NbCo₄Mo₅ [#123] was studied in GAM, where its net magnetic moment μ equals 0.83 μB per atom.

Within r²SCAN, Ru3Ir2Co2 [R-3m] is found to have a net magnetic moment μ of 0.60 μB per atom.

Within HSE12, Cd4Co [Ibam] is found to have a net magnetic moment μ of 0.31 μB per atom.

CrGaBr₂F [#123] (spins alternating (001) planes) was studied in GGA-PBEsol, where its net magnetic moment μ equals 0.00 μB per atom.

Within AM05, CaCu5-type YCo₅ (-2% uniaxial strain along [11-20]) is found to have a net magnetic moment μ of 1.13 μB per atom. When unstrained YCo5 (CaCu5 type, P6/mmm) is measured, the saturation moment per atom is 1.39 μB (4.2 K).

U3ReO12 [Im-3m] (+0.75% biaxial strain in the (110) plane) was studied in GGA-PBEsol, where its net magnetic moment μ equals 0.05 μB per atom.

HNiOF [R3m] (spins tetrahedral) was studied in AM05, where its net magnetic moment μ equals 0.00 μB per atom.

Within DFT-LDA, FePSe4 [C2/m] is found to have a net magnetic moment μ of 0.16 μB per atom.

TiVPb₂S₈ [#164] was studied in rVV10, where its net magnetic moment μ equals 0.09 μB per atom.

MnHgTe₂ [#166] (spins up-up-down-down) was studied in DFT-LDA, where its net magnetic moment μ equals 0.00 μB per atom.

mu-Nb₆Co₇ was studied in r²SCAN, where its net magnetic moment μ equals 0.78 μB per atom.

LaRuCrSi₂ [#119] was studied in DFT-LDA, where its net magnetic moment μ equals 0.38 μB per atom.

Co2Pt [P-3m1] (+1% biaxial strain in the (0001) plane) was studied in r²SCAN, where its net magnetic moment μ equals 1.38 μB per atom.

Within MS0, Li₂MnCl₄ [#121] (spins parallel) is found to have a net magnetic moment μ of 0.71 μB per atom.

Within DFT-LDA, Co₅Ir [#123] is found to have a net magnetic moment μ of 1.17 μB per atom.

Within DFT-LDA, Sr2FeZnO6 [Fm-3m] (at 9 GPa) is found to have a net magnetic moment μ of 0.40 μB per atom.

Mn3Cr5Fe3Si5 [R3m] (-3% biaxial strain in the (0001) plane) was studied in r²SCAN (remark: doubtful), where its net magnetic moment μ equals 0.06 μB per atom.

Within PBEsol+SOC, FeIr₄In₃ [#123] (+2.4% biaxial strain in the (001) plane) is found to have a net magnetic moment μ of 0.53 μB per atom.

SrFeBi₂O₆ [#146] was studied in B1WC, where its net magnetic moment μ equals 0.40 μB per atom.

PdCo₆ [#12] was studied in r²SCAN, where its net magnetic moment μ equals 1.60 μB per atom.

Within LAK, PbMoF₆ [#149] (+3% uniaxial strain along [0001], other dimensions held) is found to have a net magnetic moment μ of 0.25 μB per atom.

K2BaMnV2O8 [P-3m1] (+1% biaxial strain in the (11-20) plane) was studied in PBEsol+U, where its net magnetic moment μ equals 0.36 μB per atom.

MgVO3 [Cmcm] (+2.4% biaxial strain in the (100) plane) was studied in CAM-B3LYP, where its net magnetic moment μ equals 0.20 μB per atom.

Within GGA-PBEsol, Zr₄MnPdP₂ [#6] is found to have a net magnetic moment μ of 0.21 μB per atom.

ScMnRuGe₂ [#119] was studied in r2SCAN+SOC, where its net magnetic moment μ equals 0.58 μB per atom.

Within r²SCAN, CrFe₂Ni₅ [#139] (remark: doubtful: it relaxed to a cell whose proportions differ from the given one's by over 8%) is found to have a net magnetic moment μ of 1.65 μB per atom.

Rb2AuNiF6 [Fm-3m] was studied in TASK, where its net magnetic moment μ equals 0.10 μB per atom.

Within r²SCAN, FePd₅Sb [#123] (-1.5% uniaxial strain along [110]) is found to have a net magnetic moment μ of 0.00 μB per atom.

Within MGGAC, Cs₂Eu₂PAs [#99] is found to have a net magnetic moment μ of 2.33 μB per atom.

Within HISS, CuCr2IO6 [R3] is found to have a net magnetic moment μ of 0.60 μB per atom.

Within r2SCAN+rVV10, ReTe₂Cl₁₂ [#2] is found to have a net magnetic moment μ of 0.20 μB per atom.

NbIrCoAl [P42/mmc] was studied in SCAN, where its net magnetic moment μ equals 0.49 μB per atom.